DFT-PBE run on LiCdPO4 (I-4, no. 82), -1.6% equibiaxial strain in (110) finished: lowest zone-center optical phonon frequency (negative if imaginary) = 128.8 1/cm, mean high-frequency relative permittivity = 2.791, direction-averaged n(0) = 1.671
DFT-PBEsol run on WRu (P-6m2, no. 187) finished: lowest zone-center optical phonon frequency (negative if imaginary) = 121.9 1/cm
DFT-PBEsol run on GaN, +1.5% equibiaxial strain in (0001) finished: lowest zone-center optical phonon frequency (negative if imaginary) = 139.8 1/cm, mean high-frequency relative permittivity = 5.963, direction-averaged n(0) = 2.442; vs experiment: unstrained GaN (P63mc): electronic permittivity = 5.35; unstrained GaN (wurtzite, P63mc): refractive index = 2.5
DFT-PBEsol run on wurtzite GaAs (P63mc), -0.75% uniaxial strain along [0001] finished: lowest zone-center optical phonon frequency (negative if imaginary) = 51.61 1/cm
PET-OMat-S (machine-learned potential) run on Pd3Al (Pm-3m, no. 221) finished: lowest zone-center optical phonon frequency (negative if imaginary) = 113.2 1/cm
PET-OMAD-S (machine-learned potential) run on TiO2 (P3221, no. 154), +0.8% equibiaxial strain in (0001) finished: lowest zone-center optical phonon frequency (negative if imaginary) = 40.08 1/cm
PET-OMAD-S (machine-learned potential) run on vacancy-ordered double perovskite Cs2PdCl6 (Fm-3m, no. 225), at the lattice parameters of Cs2PdBr6 finished: lowest zone-center optical phonon frequency (negative if imaginary) = 36.17 1/cm
SevenNet-0 (machine-learned potential) run on Pb2SnTiO6 (P4/mmm) finished: lowest zone-center optical phonon frequency (negative if imaginary) = -208.2 1/cm
PET-OMat-S (machine-learned potential) run on LaPd2Si (R-3m) finished: lowest zone-center optical phonon frequency (negative if imaginary) = 76.75 1/cm
DFT-PBEsol run on Cd2ZnSeTe2 (P3m1, no. 156) finished: lowest zone-center optical phonon frequency (negative if imaginary) = 30.70 1/cm
BLYP run on In2AlP2As (P3m1, no. 156) finished: lowest zone-center optical phonon frequency (negative if imaginary) = 46.73 1/cm
DFT-PBEsol run on TaP (I41md), -4.5% uniaxial strain along [100], other dimensions held finished: lowest zone-center optical phonon frequency (negative if imaginary) = 149.2 1/cm
DFT-PBE run on WMoO6 (P4mm, no. 99), +1.6% [100] uniaxial strain, lateral dimensions fixed finished: lowest zone-center optical phonon frequency (negative if imaginary) = -404.6 1/cm
DFT-PBE run on LaNaO2 (R-3m, no. 166), at the lattice parameters of LaCuO2 finished: lowest zone-center optical phonon frequency (negative if imaginary) = -152.9 1/cm, mean high-frequency relative permittivity = 4.085, direction-averaged n(0) = 2.021
DFT-PBE run on SrZrO3 (Pm-3m, no. 221), at the lattice parameters of SrTiO3 finished: lowest zone-center optical phonon frequency (negative if imaginary) = -135.6 1/cm
r2SCAN+rVV10 run on ZnSnO2 (P4mm, no. 99), under 2 GPa pressure finished: lowest zone-center optical phonon frequency (negative if imaginary) = 156.8 1/cm
MACE-MPA-0 (machine-learned potential) run on NdAuCd (P63/mmc, no. 194) finished: lowest zone-center optical phonon frequency (negative if imaginary) = 32.53 1/cm
PET-OMat-S (machine-learned potential) run on RhO2, isolated sheet, under an in-plane biaxial strain of -1% finished: lowest zone-center optical phonon frequency (negative if imaginary) = 468.4 1/cm
DFT-PBE run on calcite-type ScBO3, under 6 GPa pressure finished: lowest zone-center optical phonon frequency (negative if imaginary) = 173.6 1/cm, mean high-frequency relative permittivity = 3.910
SevenNet-0+D3(BJ) (machine-learned potential) run on BiInGa2O6 (P-3m1, no. 164) finished: lowest zone-center optical phonon frequency (negative if imaginary) = 62.01 1/cm
DFT-PBE run on NiCu2 (I4/mmm) finished: lowest zone-center optical phonon frequency (negative if imaginary) = 154.6 1/cm
DFT-PBE run on Al4PAs3 (Pmm2) finished: lowest zone-center optical phonon frequency (negative if imaginary) = 87.04 1/cm
DFT-PBEsol run on Pt2SbAs (P-6m2) finished: lowest zone-center optical phonon frequency (negative if imaginary) = 51.03 1/cm
PET-MAD-S 1.6+D3(BJ) (machine-learned potential) run on tetradymite-type Sb2SeTe2, uniaxial strain ε = +1.2% along [0001] finished: lowest zone-center optical phonon frequency (negative if imaginary) = 43.71 1/cm
DFT-PBEsol run on SiO2 (I41/amd, no. 141) finished: lowest zone-center optical phonon frequency (negative if imaginary) = 337.2 1/cm, mean high-frequency relative permittivity = 3.256; vs experiment: SiO2 (amorphous): electronic permittivity = 2.25
DFT (LDA) run on NaCuS (P4/nmm, no. 129), +2% equibiaxial strain in (001) finished: lowest zone-center optical phonon frequency (negative if imaginary) = 74.01 1/cm
DFT (LDA) run on Ge2SSe, isolated sheet finished: lowest zone-center optical phonon frequency (negative if imaginary) = 74.16 1/cm
MACE-MPA-0 (machine-learned potential) run on Ag2CuAl (P4/mmm, no. 123), under 16 GPa pressure finished: lowest zone-center optical phonon frequency (negative if imaginary) = 118.9 1/cm
DFT-PBE run on SnGeO4 (Cmmm, no. 65), biaxially strained by +2% in the (001) plane, cell otherwise fixed (remark: doubtful) finished: lowest zone-center optical phonon frequency (negative if imaginary) = 132.7 1/cm
DFT-PBEsol run on LaSi (Cmcm, no. 63), at the lattice parameters of YbSi finished: lowest zone-center optical phonon frequency (negative if imaginary) = 108.1 1/cm
DFT-PBEsol run on Cd2STe (P3m1, no. 156) finished: lowest zone-center optical phonon frequency (negative if imaginary) = 30.32 1/cm
DFT-PBEsol run on Sn3SeTe2 (P-3m1, no. 164), -1.2% equibiaxial strain in (0001) finished: lowest zone-center optical phonon frequency (negative if imaginary) = 22.48 1/cm